DFT results

reactant adduct in the vapor-phase ligand-exchange step Ga(CH3)3 + SiCl(CH3)3 → Ga(CH3)2Cl + Si(CH3)4, singlet state | ωB97X-D3(BJ) | Si–C distance (bond formed in the reaction): 4.01 Å | Si-C Mayer bond order (bond formed by the reaction): 0.00
4H-SiC (space group P63mc), Be on Si's site next to interstitial O, 4H polytype, charge -1, spin 1/2, on the quasi-cubic site of Si, about Cs symmetry, nucleus: Si with 1 O at 1.67 Å and 3 C at 1.83 to 1.87 Å, 2.49 Å from the atom with the most spin | r²SCAN on HSE06 geometries | site spin magnetisation (Voronoi-cell integration): 0.014 electrons
Si0.5Ge0.5(100)-(2×1), with one Cl on each dimer atom, etch step H(g) → H (on the site's neighbour Si), with the surface's Si-Si parted (the first reaction of H• near the Ge-Si back bond of (*Ge)(*Si)(*SiCl)GeCl), near the site: one Si that starts bonded to Si at 2.35, Si at 2.37, Si at 2.38 and Ge at 2.41 Å, 1.22 nm² cell | r²SCAN+rVV10 (remark: one random arrangement of the alloy) | change in surface-normal dipole per cell with products adsorbed vs. the pre-reaction surface (outward positive): -0.05 e Å
intermediate minimum along the reaction coordinate for Al–N scission by HBr in the water-solvated AlN model cluster AlCl2(H2O)-NH2, 3 further explicit waters, etchant at 1 mol/L, its parts already together, a path on which the metal first binds the new group; at this point: with the bond whole and a new group other than water on the metal | ωB97M-V/SMD//B3LYP-D4 | Wiberg bond index of the Al–N bond to the leaving group: 0.38 | IAO-derived charge of the aluminum center: 1.07 e | leaving-nitrogen IAO charge: -0.80 e | Wiberg bond order of the new Al–Br bond: 0.52